Ru6CoNi3 (P4mm) by DFT (PBEsol) (remark: doubtful) → N(E) within ~0.2 eV of EF 1.315 states/eV per atom, maximum spin magnetic moment on a single atom 0.881 μB
YLuAl2O6 (P-3m1), under uniaxial strain of +2% in the [1-100] direction by TASK → average electron effective mass 0.44 mₑ
TlAlPo2 (I4/mcm), +1.5% biaxial strain in the (001) plane by DFT (LDA) → volume 31.4 Å^3/atom
CTe2 (Pbcn), at 2 GPa by HSE06+D3 → volume 29.4 Å^3/atom
Al3TeSe2 (C2/m) by PET-OMat-S+D3(BJ) (machine-learned potential) → enthalpy of formation -0.51 eV per atom
LaFCl2 (R3m), under uniaxial strain of +1% in the [1-100] direction by DFT (PBEsol) → calculated energy gap 4.12 eV
CsUO3Br (P21/m) by hybrid DFT (HSE06) → calculated energy gap 3.63 eV
CrMoO3 (R-3c) by v2-sregTM → magnetic moment per atom 0.68 Bohr magnetons per atom
Ta2CoAg (Pmm2), constrained to the Mo2CoAg lattice by DFT (PBEsol) → average nearest-neighbor distance ⟨dNN⟩ 2.662 Å, average distance from the Ta site to its 12 nearest neighbors 2.721 Å
SrCa3Po4 (Pm-3m), (110) in-plane biaxial strain of +1.5% by hybrid DFT (HSE06) → onset energy of strong light absorption (abs. coeff. 10/μm) 3.188 eV, optical reflectivity at a wavelength of 589 nm 22.61 %, index of refraction at 589 nm 2.813, k at 589 nm 0.006, index of refraction at 193 nm 1.889, k at 193 nm 2.246
PtRhCo8 (P4/m), (001) in-plane biaxial strain of +3% by DFT (r2SCAN) → magnetic moment per atom 1.67 Bohr magnetons per atom
calcium molybdate (P4/nbm) by LAK (remark: doubtful: it includes the strain energy of another functional's geometry) → enthalpy of formation -2.85 eV per atom [experiment: CaMoO4 (I41/a): formation enthalpy = -1541.4 kJ/mol (single crystal, 298 K)]
NdNi2Al5 (Immm) by MACE-MPA-0 (machine-learned potential) → volume 16.9 Å^3/atom
Nb3TiGe2Sn2 (P3m1) by DFT (r2SCAN) → ρ 7.482 g/cm3, average nearest-neighbor distance ⟨dNN⟩ 2.631 Å, a-axis lattice constant 3.694 Å, c-axis lattice parameter 13.32 Å, average distance from the Ge site to its 6 nearest neighbors 2.559 Å
Sc9In2GaN3 (P-3m1), constrained to the Ti9In2GaN3 lattice by LAK → N(E) within ~0.4 eV of EF 0.362 states/eV per atom
PdInF6 (P-1), -1.2% uniaxial strain along [100] by PBEsol+DMFT → largest persistent d-electron local moment in the paramagnet 0.893 μB, max. instantaneous d moment 1.153 μB
AgCu6 (R-3m) by GFN1-xTB (tight binding) → volume 14.8 Å^3/atom
Mn2Cu9Sb (P4/mmm), at 4.5 GPa by DFT (r2SCAN) → N(E) within ~0.4 eV of EF 0.342 states/eV per atom, spin polarisation near the Fermi level -27.79 %, maximum spin magnetic moment on a single atom 3.935 μB
SrNiCuSi (P63mc) by DFT (r2SCAN) → a-axis lattice constant 4.060 Å, c-axis lattice parameter 10.60 Å, ρ 5.221 g/cm3, average nearest-neighbor distance ⟨dNN⟩ 2.526 Å, minimum first-shell distance around Cu 2.398 Å, longest Cu bond length in the first coordination shell 2.450 Å
Pu2Rh2In (P4/mbm), +1.5% [110]/[001] shear strain by PBEsol+D3(BJ) → N(E) within ~0.2 eV of EF 2.711 states/eV per atom, spin polarisation near the Fermi level 82.64 %, maximum spin magnetic moment on a single atom 4.570 μB
A15 V3Co, under uniaxial strain of +3% in the [110] direction by MEAM (force field) → strain energy 6.565 meV/atom, uniaxial stress (tension positive) 5.434 GPa
PtNi3Ge2 (P4mm) by DFT (LDA) → N(E) within ~0.2 eV of EF 0.220 states/eV per atom
C5H4F2OS2 (C2/c) by HSE06+D3(BJ) → calculated minimum vertical band gap 4.522 eV, GH 3.98 GPa, VRH-averaged elastic modulus E 10.22 GPa, polycrystalline Poisson's ratio ν (Hill average) 0.283
CsCdZn3As3 (Pmm2) by PET-MAD-S 1.6 (machine-learned potential) → lowest ω_opt(Γ) (< 0 if imaginary) -40.72 1/cm